Computed values

4H-SiC (P63mc), B on C's site next to interstitial H, 4H polytype, charge 0, on the C site with 4 Si at 1.89 Å, atom: C with 4 Si at 1.87 to 1.89 Å, 3.1 Å from the defect | r2SCAN | Bader charge of C (ground state): -2.74 e | change in the Bader charge of C (from the perfect crystal): -0.01 e
hydroxylated monoclinic ZrO2(-111) with 4.5 bridging OH nm⁻², reaction HfCl4 → HfCl3* + Cl*, lateral cell area: 1.33 nm² | optB88-vdW//r2SCAN+rVV10 (remark: r2SCAN+rVV10 missed its lab check on barriers; an unconfirmed saddle; includes a rearrangement of the surface; the saddle may be that of another motion) | activation barrier (from the adsorbed state): 1.28 eV
dissociative electron attachment to gas-phase CF3CH=CHF forming CHFCHCF2⁻ + F, parent molecule: (E)-1,3,3,3-tetrafluoropropene | r2SCAN-D4//ωB97X-D3(BJ) (remark: not checked against measurements) | thermochemical threshold energy at 0 K: 4.10 eV
Cl-covered m-HfO2(-111) (terminal: 2.3 nm⁻², bridging: 6.9 nm⁻²), reaction Cl* + MoOCl4 → MoOCl5* (bound by one of its O in the place of that Cl), lateral cell area: 1.31 nm² | r2SCAN+rVV10 (remark: includes the strain of a crowded layer) | Bader charge of the reacting Hf atom at the transition state: 2.69 e | Bader charge of the reacting Cl atom at the transition state: -0.63 e | Bader charge of the reacting Mo atom at the transition state: 2.40 e | Bader charge of the reacting O atom at the transition state: -0.82 e
Al(C2H5)2F(ads) on IrAl(110) with Al/Ir termination | RPBE//rev-vdW-DF2 (remark: the same calculation in rev-vdW-DF2 missed its lab check on binding energies) | harmonic free energy of adsorption at 10 Pa (200 °C): 0.57 eV | harmonic free energy of adsorption at 10 Pa (300 °C): 0.88 eV | harmonic free energy of adsorption at 10 Pa (400 °C): 1.18 eV
a-In–Ga–Zn–O with cation ratio In:Ga:Zn = 5:1:6, Ga atom (bonded to 4 O; 3.15 Å from the defect) at interstitial H (charge -1; as H on metal; nearest metals In at 1.9 Å, Zn at 1.9 Å, Zn at 2.4 Å, In at 2.5 Å and Ga at 3.2 Å) | HSE06 on r2SCAN geometries (remark: such values missed their lab check; a learned potential made the glass; usually not the lowest form at this charge) | quadrupole coupling C_Q of ⁷¹Ga: -19.2 MHz
a-In–Ga–Zn–O with cation ratio In:Ga:Zn = 2:2:1, In atom (bonded to 5 O; 2.87 Å from the defect) at interstitial H (charge +1; as a hydroxyl; nearest metals Zn at 2.5 Å, Zn at 2.6 Å, Ga at 2.7 Å, In at 2.7 Å and In at 2.9 Å) | r2SCAN (remark: not checked against measurements; a learned potential made the glass; without the cell's charged background, about 0.2 eV higher per unit of positive charge; with the core hole its sign may differ) | initial-state In 1s binding-energy shift (relative to its element's mean in the defect-free film): 0.36 eV | initial-state In 1s binding-energy shift (relative to the same atom without the defect): 0.09 eV
CH3CH(CH3)CH3* → CH3C(CH3)CH3* + H* on N/Ti-terminated TiN(100) | rev-vdW-DF2 (remark: this method missed its lab check) | activation barrier from the adsorbed reactant: 1.56 eV | energy of the transition state relative to the gas-phase reactant: 1.15 eV
amorphous gallium zinc oxide with an atomic Ga:Zn ratio of 2:1, O atom (bonded to 2 Ga and 1 Zn; 2.72 Å from the defect) at an O vacancy (charge +2; the missing O was bonded to 1 Ga and 2 Zn; nearest metals Ga at 1.9 Å, Zn at 2.9 Å, Ga at 2.9 Å, Zn at 3.0 Å and Zn at 3.1 Å) | HSE06 on r2SCAN geometries (remark: such values missed their lab check; a learned potential made the glass) | quadrupole coupling C_Q of ¹⁷O: 5.57 MHz
the reaction HBr* → Br* + H* on Mo(110) precovered with 3.6 Br per nm², 1.12 nm² cell | harmonic transition-state theory on RPBE//rev-vdW-DF2 (remark: the saddle is mainly another motion than the bond's breaking; the reactant is unbound in this method, so this means little) | log10 of the forward rate constant in s⁻¹ (200 °C): 12.6 | log10 of the forward rate constant in s⁻¹ (300 °C): 12.6 | log10 of the forward rate constant in s⁻¹ (400 °C): 12.7
gas-phase reaction MoH6 + H2O → MoH5(OH) + H2 | ωB97M-V//PBE0-D3(BJ) (remark: not checked against measurements) | reaction enthalpy at 298 K: -154.0 kJ/mol | Gibbs energy of reaction at 298 K and 1 bar: -151 kJ/mol | Gibbs energy of reaction at 500 K and 1 bar: -149 kJ/mol | Gibbs energy of reaction at 700 K and 1 bar: -148 kJ/mol
low-density a-InGaZnO4 (ρ = 4.75 g/cm³), Zn atom (bonded to 4 O; 3.96 Å from the defect) at an O vacancy holding one H (charge +1; as H on metal; the missing O was bonded to 2 In and 1 Zn; nearest metals In at 1.7 Å, In at 2.4 Å, Ga at 3.1 Å, Zn at 3.3 Å and In at 3.6 Å) | HSE06 on r2SCAN geometries (remark: such values missed their lab check; a learned potential made the glass) | quadrupole coupling C_Q of ⁶⁷Zn: 33.8 MHz